Calculated properties

Task: estimate the HSE06 on r²SCAN geometries result for an O atom (bonded to 1 In, 1 Ga and 1 Zn at 1.82 to 2.03 Å) in amorphous oxide with a metal composition of In:Ga:Zn = 3:2:1 (defect-free, melt-quenched sample 8) (remark: such values missed their lab check; a learned potential made the glass).
Answer: C_Q(¹⁷O) 4.40 MHz

Task: estimate the r²SCAN on HSE06 geometries result for Fe on Al's site in wurtzite AlN (P63mc) (charge 0, spin 5/2, about C3v symmetry, nucleus: N with 4 Al at 1.89 to 1.90 Å, 3.07 Å from the atom with the most spin).
Answer: e²Qq/h (¹⁴N) 0.02 MHz and local spin population from Voronoi analysis 0.009 electrons

Task: estimate the r²SCAN+rVV10 result for the reaction O-Sn(NMe2)3* + H2O2 → O-Sn(NMe2)2(OOH)* + HNMe2 (co-reactant's ligand exchange; following O-H* + Sn(NMe2)4 → O-Sn(NMe2)3* + HNMe2; the grafted Sn is bonded to one O of the surface) on SiO$_2$(101) (α-cristobalite, 4.9 single silanols/nm²) (slab area 1.63 nm² per cell) (remark: not checked against measurements).
Answer: energy of adsorption of the unreacted species (exothermic taken as negative) -0.98 eV, final-state energy with the by-product desorbed, referenced to the isolated reactants -0.30 eV, overall reaction energy at the most favourable site found (isolated reactants → isolated products) -0.45 eV, energy change on going from infinitely separated reactants to surface-bound products, before any desorb -1.26 eV and desorption energy of the gas-phase product 0.96 eV

Task: estimate the transition-state theory on RPBE//r²SCAN+rVV10 result for the reaction Si-N-H* + TaCl5 → Si-N-TaCl4* + HCl (next cycle's ligand exchange; following N-H* + SiCl4 → N-SiCl3* + HCl and then N-SiCl3* + NH3 → N-SiCl2(NH2)* + HCl and then N-SiCl2(NH2)* + NH3 → N-SiCl(NH2)2* + HCl and then N-SiCl(NH2)2* + NH3 → N-Si(NH2)3* + HCl; the grafted Si is bonded to one NH of the surface) on (0001) surface of β-Si$_3$N$_4$ covered with NH$_2$ (6.0 nm⁻²) and NH (6.0 nm⁻²) (slab area 1.50 nm² per cell) (remark: r2SCAN+rVV10 missed its lab check on barriers; a higher saddle may lie on the way).
Answer: common logarithm of the reaction rate in s⁻¹ per open site under 1 Torr of reactant gas at 400 °C -6.2, log10(k$_f$/s⁻¹) at 100 °C starting from the adsorbed pre-reaction complex -4.1, log10(k$_f$/s⁻¹) at 200 °C starting from the adsorbed pre-reaction complex -0.7, log10(k$_f$/s⁻¹) at 300 °C starting from the adsorbed pre-reaction complex 1.6 and log10(k$_f$/s⁻¹) at 400 °C starting from the adsorbed pre-reaction complex 3.2

Q: What does r²SCAN+rVV10 give for the reaction Si-O + HCl → Si-Cl + H-O of one molecule with one Si-O bond in amorphous phase of Si$_4$O$_5$N$_2$ (one bond selected for low TS and product energies, r = 1.64 Å, CN(attacked Si) = 3 O + 1 N, CN(leaving O) = 2 Si, angle at the leaving atom 94°) (remark: this method missed its lab check on reaction energies; a learned potential made the glass)?
A: The Gibbs free energy of reaction at 25 °C with each gas at 1 bar is 0.03 eV, the Gibbs free energy of reaction at 400 °C with each gas at 1 bar is 0.60 eV and the Gibbs free energy of reaction at 900 °C with each gas at 1 bar is 1.33 eV.

Q: What does optB88-vdW//rev-vdW-DF2 give for the reaction Ni(CH2CHCH2)(Cp)* → Ni(CH2CHCH2)* + (Cp)* on Ni/Si-terminated NiSi(111) precovered with 2.6 H per nm² (cell cross-section 1.16 nm^2) (remark: the same calculation in rev-vdW-DF2 missed its lab check on clean surfaces' barriers; the barrier may be too high, as the path starts above the reactants' lowest state; the layer rearranges into a higher form than its reference, and a lower one may exist; the clean surface was searched harder than the layer; DFT didn't follow the whole path; the clean surface's value is doubtful)?
A: The transition-state energy relative to that on the clean surface, both referenced to the gas phase is 0.88 eV.

Task: estimate the ωB97M-V/SMD//B3LYP-D4 result for the aqueous cleavage of the Si-C bond of SiF3-C≡CH (a cluster model of a low-k film, as made or after a plasma) by acid hydrolysis with H3O⁺ (3 further explicit waters, etchant at 1 mol/L, associative path) (remark: this method missed its lab check; probably too high, as the hydronium must stay beside the bond).
Answer: gas-phase electronic contribution to the activation free energy at 25 °C 170.9 kJ mol⁻¹, continuum solvation contribution to the Gibbs energy of activation at 25 °C -101.4 kJ mol⁻¹, zero-point energy contribution to the Gibbs free energy of activation at 25 °C -0.6 kJ mol⁻¹, thermal enthalpy term ΔH‡_therm of the Gibbs energy of activation at 25 °C -5.1 kJ mol⁻¹ and entropic contribution (−TΔS‡) to the Gibbs free energy of activation at 25 °C 62.1 kJ mol⁻¹

Q: What does ωB97M-V/C-PCM//B3LYP-D4 give for the aqueous cleavage of the Ge-Si bond of Ge(SiH3)3-SiH3 (a cluster model of SiGe) by acid hydrolysis with H3O⁺ (3 further explicit waters, etchant at 1 mol/L, dissociative path) (remark: this method missed its lab check; the change with temperature is unreliable; ωB97M-V's barriers for Ge and SiGe are far above those from measured etch rates)?
A: The per-bond log10 TST rate (rate in s⁻¹) for 1 M etchant at T = 80 °C is -19.3 and the per-bond log10 TST rate (rate in s⁻¹) for 1 M etchant at T = 160 °C is -14.9.

Task: estimate the HSE06 on r²SCAN geometries result for an extra Bi atom in amorphous La2O3 (charge +1, Fermi level at mid-gap, mean over cells' lowest sites) (remark: not checked against measurements; a learned potential made the glass; the glass settled further in some cells; this method may prefer other sites).
Answer: solution energy relative to a free Bi atom -2.23 eV

Task: estimate the hybrid DFT (HSE06) result for Pd on Zr's site in monoclinic ZrO2 (P21/c) (charge +1, spin 1/2, about C1 symmetry, nucleus: Zr with 7 O at 2.05 to 2.36 Å, 2.36 Å from the atom with the most spin) (remark: hardly checked against measurements for such a metal; a lower, rearranged state exists; the isotropic part lacks core polarization).
Answer: ⁹¹Zr anisotropic hyperfine coupling constant b (A∥ = a + 2b) 0.40 MHz

Q: What does DFT (r2SCAN) give for As$_\text{Si}$–Mg$_\text{Si}$ in 4H-silicon carbide (P6$_3$mc) (4H polytype, charge -1, C1 symmetry, local vibrational mode: the 4th highest of 5, mostly of atoms other than the defect's Mg, in a phonon gap) (remark: its lab check passed, but had no case like this; the structure may be metastable in r2SCAN)?
A: The Δω$_{harm}$ (²⁴Mg → ²⁶Mg at the defect Mg) is -1.9 cm⁻¹.

Task: estimate the RPBE result for Fe transport along the coincidence interface of Cu(111) with β-Si$_3$N$_4$(0001) (periodic interface cell with 9:1 surface cells, 0° between the lattices, Si$_3$N$_4$ strain -0.3% × -0.3%) (remark: the same calculation in r2SCAN missed its lab check; an idealized interface).
Answer: total activation energy for diffusion along [$\bar{1}$01] 1.91 eV and total activation energy for diffusion along [1$\bar{2}$1] 1.91 eV

Task: estimate the ωB97M-V/C-PCM//B3LYP-D4 result for the wet-etch reaction in which liquid water breaks the Ge-Ge bond of germanium modeled as a Ge(GeH$_3$)(OH)$_2$-GeH$_3$ cluster (pure water, 2 explicit water molecules added, direct reaction, no adduct formed) (remark: this method missed its lab check; the change with temperature is unreliable; ωB97M-V's barriers for Ge and SiGe are far above those from measured etch rates).
Answer: lg(k/s⁻¹) per bond from Eyring theory in pure H2O at 80 °C -10.8 and lg(k/s⁻¹) per bond from Eyring theory in pure H2O at 160 °C -8.1

Q: What does RPBE//rev-vdW-DF2 give for the reaction MoCp(CO)2(NO)* → MoCp(CO)2* + NO* on Mo(110) precovered with 4.6 NH per nm² (cell cross-section 1.75 nm^2) (remark: an adsorbed state may be short-lived; the saddle has no imaginary mode on a rigid slab; a lower path, on which other bonds change too, may exist)?
A: The energy barrier for the surface reaction from the adsorbed initial state is 0.84 eV.

Task: estimate the G0W0@ωB97X-D3(BJ)//ωB97X-D3(BJ) result for gaseous Si(OH)3(OEt) (name: ethoxytrihydroxysilane).
Answer: binding energy of occupied level 13, counted from the highest, with levels of like energy grouped 18.0 eV and binding energy of occupied level 14, counted from the highest, with levels of like energy grouped 19.4 eV

Task: estimate the HISS result for defect complex of N_O and H near the interface of amorphous HfO$_2$ on amorphous In$_3$GaZn$_2$O$_8$ (2.6 angstroms inside the In$_3$GaZn$_2$O$_8$ (amorphous) from interface 1) (remark: one site in one model; a metastable level in HSE06; the passivant doesn't stay bonded at the defect; includes a wider rearrangement of the stack; the same calculation in HSE06 missed its lab check).
Answer: defect level (+4/+3) above E$_V$ of a-In$_3$GaZn$_2$O$_8$ 1.85 eV and defect level (+3/+2) above E$_V$ of a-In$_3$GaZn$_2$O$_8$ 1.86 eV